According to PBE, InGaNAs (P3m1) has a cell parameter a of 3.713 Å and a c-axis length of 6.616 Å.